Mg₈PdSn₂ [Immm, #71] | r2SCAN | field gradient Vzz (Pd) 2.96 ×10²¹ V/m² | field gradient's asymmetry (Pd) 0.56 | quadrupole coupling size (Pd) 47.2 MHz | highest NQR line (Pd) 13.4 MHz | field gradient Vzz (Sn) 1.75 ×10²¹ V/m² | field gradient's asymmetry (Sn) 0.88
Ba₃Pd₄Sb₄ [C2/m, #12] | r2SCAN+rVV10 | unscreened plasma energy of free electrons 2.97 eV | least unscreened plasma energy over polarisations 2.05 eV | lowest plasmon 11.58 eV | sunlight absorbed by an opaque piece 55 % | daylight through a 10 nm film 47 % | width of hyperbolic range 0.00 eV
Pd2CuGa [I4/mmm] | r2SCAN | field gradient Vzz (Pd) 4.77 ×10²¹ V/m² | field gradient's asymmetry (Pd) 0.00 | quadrupole coupling size (Pd) 76.1 MHz | highest NQR line (Pd) 22.8 MHz | field gradient Vzz (Cu) -1.95 ×10²¹ V/m² | field gradient's asymmetry (Cu) 0.00
MgTi₈O₁₆ [P1, #1] | r2SCAN+U | elastic constant (C44) 70.9 GPa | elastic constant (C55) 75.5 GPa | elastic constant (C66) 85.4 GPa | elastic constant (C14) -7.5 GPa | elastic constant (C15) -2.0 GPa | elastic constant (C16) -23.0 GPa
KAs₂Se₄ [P-1, #2] | r2SCAN+rVV10 | electron mass (at 4° from [1−11]) 0.27 m_e | electron mass (at 15° from [110]) 0.81 m_e | electron mass (at 22° from [1−1−1]) 2.4 m_e
MoNi₃Pt₁₂ [P4/mmm, #123] | r2SCAN | net magnetic moment 0.0 μB/atom
C10H16N6NiO6 [P21/c] | r2SCAN+rVV10 | volume 9 Å³/atom
CmS2Br2 [C2/m] | r2SCAN+rVV10 | volume 34 Å³/atom
Hf₂W₂C₃ [C2/m, #12] | r2SCAN | bulk modulus 225 GPa
SrAgGaGe₂ [I-4m2, #119] | r2SCAN | colour CIELAB (L*) 79 | colour CIELAB (a*) -5 | colour CIELAB (b*) 1 | colour CIELAB (C*) 5
Zr₃Ir₂PdAl₃ [P-62m, #189] | r2SCAN | elastic constant (C11) 254 GPa | elastic constant (C12) 104 GPa | elastic constant (C13) 150 GPa | elastic constant (C33) 184 GPa | elastic constant (C44) 98.2 GPa
K₆O₂BrCl [Cmmm, #65] | r2SCAN+rVV10 | electron density of states mass 0.41 m_e | effective density of conduction states at 300 K 6.6e+18 per cm³ | distance to the next conduction band 1.61 eV | hole mass 2.0 m_e | hole density of states mass 4.1 m_e | effective density of valence states at 300 K 2.1e+20 per cm³
Ni₂IrCu₂Zn₂ [C2/m, #12] | r2SCAN | states at Fermi level with spin-orbit coupling 0.49 per eV per atom | cohesive energy with spin-orbit coupling 3.84 eV/atom
RbCuCrTeSeS [P2₁/m, #11] | r2SCAN | site moments (Cu) -0.08 μB | site moments (Cr) 2.76 μB | site moments (Te) -0.08 μB | site moments (Se) -0.09 μB | site moments (S) -0.12 μB
Nd₃Ti₃O₈Se₂ [P2₁/m, #11] | r2SCAN+U | electrons per atom (filled shells, Se 4p) 4.7 | band centre from the valence band top (filled shells, Se 4p) -2.45 eV
LiBiS₂ [R-3m, #166] | r2SCAN | electrons per atom (filled shells, Bi 6s) 2.0 | band centre from the valence band top (filled shells, Bi 6s) -9.90 eV | electrons per atom (filled shells, Bi 6p) 2.1 | electrons per atom (filled shells, S 3p) 4.9 | band centre from the valence band top (filled shells, S 3p) -2.28 eV
KTiBr₃ [P1, #1] | r2SCAN+U+rVV10 | elastic constant (C44) 6.4 GPa | elastic constant (C55) 7.7 GPa | elastic constant (C66) 7.5 GPa | elastic constant (C14) 0.1 GPa | elastic constant (C15) 0.1 GPa | elastic constant (C16) -0.4 GPa
Li₂CeMoO₄ [I-4m2, #119] | HSE06 | sizes of the largest moments within atomic spheres (Mo) 1.68 μB | sizes of the largest moments within atomic spheres (Ce) 0.91 μB
BaCdP₄O₁₂ [P2₁/c, #14] | r2SCAN | nearest neighbours (P–O) 1.47 Å | nearest neighbours (Cd–O) 2.25 Å | nearest neighbours (Ba–O) 2.69 Å
Sc₆SiAs₂Se₃ [C2/m, #12] | r2SCAN | states at the Fermi level 0.32 per eV per atom
Ni₂AlSi₂ [P-3m1, #164] | r2SCAN | formation energy -0.4 eV/atom
La₆NiGa₂ [P-62m, #189] | r2SCAN | elastic constant (C11) 62.9 GPa | elastic constant (C12) 29.2 GPa | elastic constant (C13) 36.9 GPa | elastic constant (C33) 44.3 GPa | elastic constant (C44) 18.6 GPa
Hf₆IrSn₂ [P-62m, #189] | r2SCAN | volume 21 Å³/atom
Ba₈Pt₄Au [Cm, #8] | r2SCAN | electrons per atom (filled shells, Ba 5p) 6.0 | band centre from the Fermi level (filled shells, Ba 5p) -14.14 eV | electrons per atom (filled shells, Pt 5d) 9.5 | band centre from the Fermi level (filled shells, Pt 5d) -2.87 eV | electrons per atom (filled shells, Au 5d) 9.9 | band centre from the Fermi level (filled shells, Au 5d) -4.35 eV
Na₄Ba₂SrAs₄ [Immm, #71] | HSE06 | calculated band gap 0.7 eV
TlSrLaBr₆ [P-31c, #163] | HSE06 | calculated band gap 4.6 eV
ThNiAl [P-62m, #189] | r2SCAN | width of hyperbolic range 0.00 eV | mean interband ε2 from 800 to 2500 nm 44
Rh₇SnBi₂Te₂ [C2/m, #12] | r2SCAN | mean Bader charge (Rh) -0.31 e | mean Bader charge (Sn) 0.93 e | mean Bader charge (Bi) 0.45 e | mean Bader charge (Te) 0.15 e
MgHf₄N₅ [I4/m, #87] | r2SCAN | states at the Fermi level per eV per atom of its element (Hf 5d) 0.36 | states at the Fermi level per eV per atom of its element (N 2p) 0.071
Ca2Mn(PO4)2·2H2O [P-1] | r2SCAN+U | hole mass (at 15° from the normal to the ab plane) 41 m_e
NiInS₂ [Cc, #9] | r2SCAN | states at the Fermi level 0.20 per eV per atom
NiInPuO₆ [P-31c, #163] | r2SCAN+U | quadrupole coupling size (In) 11.1 MHz | highest NQR line (In) 1.85 MHz | field gradient Vzz (O) -6.13 ×10²¹ V/m² | field gradient's asymmetry (O) 0.72 | quadrupole coupling size (O) 3.80 MHz | highest NQR line (O) 1.05 MHz